(110) intermetallic Mg6GaSn2 surface (Immm, orthorhombic) | r2SCAN (remark: on (110), next to Ga and Mg) | r2SCAN activation energy for H2 dissociation from the gas phase: 0.994 eV | r2SCAN dissociative adsorption energy of H2 (adjacent fragments): 0.65 eV | transition-state (TS) energy for H2 splitting at the r2SCAN level: 0.99 eV
iridarsenite (IrAs2), (100) facet | r2SCAN (remark: on (100), nearest to Ir) | r2SCAN activation energy for H2 dissociation from the gas phase: 0.169 eV
LaNi3Ge2 (P63/mmc), (10-14) surface | r2SCAN (remark: on (10−14), with the saddle 0.29 eV below the gas) | r2SCAN activation energy for H2 dissociation from the gas phase: 0 eV
YAlO3 (yttrium aluminum oxide) (Pnma, orthorhombic), (010) facet | the study of a molecule's splitting in DFT (r2SCAN, on a path from the gas that only a learned potential relaxed) (remark: on (010)) | r2SCAN activation energy for H2 dissociation from the gas phase: 0 eV
(110) Al2GeTe surface (I-42d, tetragonal) | r2SCAN (remark: on (110), nearest to Al and Ge) | r2SCAN activation energy for H2 dissociation from the gas phase: 0.664 eV | transition-state (TS) energy for H2 splitting at the r2SCAN level: 0.66 eV
(101) Hf4CN surface (I4_1md, tetragonal) | r2SCAN (remark: on the second side of (101), with the saddle 0.27 eV below the gas) | r2SCAN activation energy for H2 dissociation from the gas phase: 0 eV
NiPtGe2 (nickel platinum germanide) (P2_1/m, monoclinic), (011) facet | r2SCAN (remark: on (011), next to Ni and Pt) | r2SCAN activation energy for H2 dissociation from the gas phase: 0.34 eV | transition-state (TS) energy for H2 splitting at the r2SCAN level: 0.34 eV
(010) Cu2HgSnSe3S surface (Cm, monoclinic) | r2SCAN (remark: on (010), next to Cu) | r2SCAN activation energy for H2 dissociation from the gas phase: 0.839 eV | transition-state (TS) energy for H2 splitting at the r2SCAN level: 0.84 eV
SrCu4As2 (strontium copper arsenide) (R-3m, rhombohedral), (0001) facet | r2SCAN (remark: on (0001), next to Cu and Sr) | r2SCAN activation energy for H2 dissociation from the gas phase: 0.412 eV | transition-state (TS) energy for H2 splitting at the r2SCAN level: 0.41 eV | r2SCAN dissociative adsorption energy of H2 (adjacent fragments): -0.44 eV
(001) intermetallic MgAg4In surface (C2/m, monoclinic) | r2SCAN (remark: on the MgAg2 side of (001), nearest to Ag and Mg) | r2SCAN activation energy for H2 dissociation from the gas phase: 0.968 eV | transition-state (TS) energy for H2 splitting at the r2SCAN level: 0.97 eV
Sc7Si2Te2 (Imm2), (010) surface | r2SCAN (remark: on the Sc side of (010), with the saddle 0.14 eV below the gas) | r2SCAN activation energy for H2 dissociation from the gas phase: 0 eV
(20-1) MoGeAs surface (C2/m, monoclinic) | r2SCAN (remark: on (20−1), next to Ge) | r2SCAN activation energy for H2 dissociation from the gas phase: 0.317 eV | r2SCAN dissociative adsorption energy of H2 (adjacent fragments): -0.83 eV | transition-state (TS) energy for H2 splitting at the r2SCAN level: 0.32 eV
Hf5Si4 (hafnium silicide) (P4_12_12, tetragonal), (110) facet | r2SCAN (remark: on (110), with the saddle 0.22 eV below the gas) | r2SCAN activation energy for H2 dissociation from the gas phase: 0 eV
TiCr2AlC2 (titanium chromium aluminum carbide) (P6_3/mmc, hexagonal), (0001) facet | the study of a molecule's splitting in DFT (r2SCAN, on a path from the gas that only a learned potential relaxed) (remark: on the Cr side of (0001)) | r2SCAN activation energy for H2 dissociation from the gas phase: 0 eV
(112) Cu3AsTe4 surface (I-42m, tetragonal) | r2SCAN (remark: on the Te side of (112), next to Te) | r2SCAN activation energy for H2 dissociation from the gas phase: 0.889 eV | r2SCAN dissociative adsorption energy of H2 (adjacent fragments): 0.19 eV | transition-state (TS) energy for H2 splitting at the r2SCAN level: 0.89 eV
GdNiC2 (Amm2), (100) surface | the study of a molecule's splitting in DFT (r2SCAN, on a path from the gas that only a learned potential relaxed) (remark: on (100)) | r2SCAN activation energy for H2 dissociation from the gas phase: 0 eV
Ba5ScO6 (barium scandium oxide) (C2/m, monoclinic), (131) facet | r2SCAN (remark: on (131), next to Ba and O) | r2SCAN activation energy for H2 dissociation from the gas phase: 0.228 eV | r2SCAN dissociative adsorption energy of H2 (adjacent fragments): 0.03 eV | transition-state (TS) energy for H2 splitting at the r2SCAN level: 0.23 eV
Er2Co2Sn (Immm), (001) surface | r2SCAN (remark: on (001), next to Er) | r2SCAN activation energy for H2 dissociation from the gas phase: 0.077 eV | Ea(H2* dissociation, r2SCAN): 0.15 eV | transition-state (TS) energy for H2 splitting at the r2SCAN level: 0.08 eV
Mn3WS6 (manganese tungsten sulfide) (R3, rhombohedral), (11-23) facet | r2SCAN (remark: on the Mn2S3 side of (11−23), next to Mn and S) | r2SCAN activation energy for H2 dissociation from the gas phase: 0.796 eV | r2SCAN dissociative adsorption energy of H2 (adjacent fragments): 0.36 eV | transition-state (TS) energy for H2 splitting at the r2SCAN level: 0.80 eV
(010) In3SbTe3 surface (Cm, monoclinic) | r2SCAN (remark: on (010), next to In and Te) | r2SCAN activation energy for H2 dissociation from the gas phase: 0.805 eV | r2SCAN dissociative adsorption energy of H2 (adjacent fragments): 0.74 eV | transition-state (TS) energy for H2 splitting at the r2SCAN level: 0.81 eV
TlY3N2 (thallium yttrium nitride) (P6_3/mmc, hexagonal), (0001) facet | r2SCAN (remark: on the Y side of (0001), nearest to Y) | r2SCAN activation energy for H2 dissociation from the gas phase: 0.155 eV | transition-state (TS) energy for H2 splitting at the r2SCAN level: 0.16 eV
(130) Ti4GeN2 surface (Cmcm, orthorhombic) | r2SCAN (remark: on (130), with the saddle 0.47 eV below the gas) | r2SCAN activation energy for H2 dissociation from the gas phase: 0 eV
Y5Ge4 (yttrium germanide) (Cmce, orthorhombic), (100) facet | the study of a molecule's splitting in DFT (r2SCAN, on a path from the gas that only a learned potential relaxed) (remark: on (100)) | r2SCAN activation energy for H2 dissociation from the gas phase: 0 eV
YMn2B6 (yttrium manganese boride) (Immm, orthorhombic), (121) facet | r2SCAN (remark: on (121), with the saddle 0.12 eV below the gas) | r2SCAN activation energy for H2 dissociation from the gas phase: 0 eV